[DFT (PBEsol)] Al5NP3As(100) slab [Imm2, no. 44], 5.6 Å film: calculated VBM–CBM gap = 0.0 eV
[optB88-vdW] Pt2Mo(001) slab [Immm, no. 71], 16.5 Å film: calculated VBM–CBM gap = 0.0 eV
[EAM (force field)] Pd4PtFe5 [P4/mmm, no. 123]: bulk modulus = 181 GPa
[DFT (PBEsol)] Pd2Co [I4/mmm, no. 139], neutral palladium-on-cobalt antisite, 27-atom cell: mean radial displacement of the defect's first coordination shell (positive outward) = 0.042 Å, maximum displacement of a host atom from its unrelaxed position = 0.043 Å
[PET-OMat-S (machine-learned potential)] Mn2Ga3 [P4/m], Pb substituting for Ga (next to 8 Ga and 4 Mn), 1 in 18: substitutional energy = 2.1 eV
[OFR2] Ca2PtAu [P4/mmm] (remark: doubtful: it includes the strain energy of another functional's geometry): ΔH_f = -0.8 eV per atom
[DFT-LDA] SnNi2U2(100) slab [P4/mbm, no. 127], 13.3 Å film: density of states within about 0.2 eV of the Fermi energy = 1.993 states/eV per atom, spin polarisation in the vicinity of the Fermi level = 37.70 %, largest local spin magnetic moment μ_spin = 1.047 μ_B
[DFT (PBEsol)] Hf5Ru4Ni [P4/mmm], (110) surface, 6.8 Å film: work function Φ = 4.4 eV
[DFT-LDA] CuS2 [R-3m, no. 166], neutral sulfur-on-copper antisite, 24-atom cell: density of states within about 0.4 eV of the Fermi energy = 0.362 states/eV per atom
[SG4] Ga2Ni2Sr, (001) slab, about 9 Å thick (on the ordered crystal's own axes): work function Φ = 3.5 eV
[DFT (PBEsol)] Zr2N2S [P-3m1], (11-20) surface, 3.6 Å film: VBM depth below vacuum = 4.7 eV
[DFT (PBEsol)] RbKSb2S4 [C2], (100) surface, 19.0 Å film: calculated VBM–CBM gap = 1.5 eV
[DFT-LDA] KRbLiHgF6 [F-43m]: V/N = 14 Å³/atom
[HSE06 hybrid DFT] MnNi3 [P63/mmc], (0001) surface, 8.1 Å film: work function Φ = 4.0 eV
[r²SCAN+SOC] ZnIr7 [Fm-3m, no. 225] (remark: doubtful): density of states within about 0.4 eV of the Fermi energy = 0.804 states/eV per atom
[r2SCAN meta-GGA] Si [P21/m], (010) surface, 7.7 Å film, hydrogen-capped: VBM depth below vacuum = 5.3 eV